Task: estimate the rVV10 result for C7H10O5 (space group P1, triclinic) (pressure: 4 GPa) (remark: without LO-TO splitting).
Answer: highest zone-center phonon frequency 3116 cm-1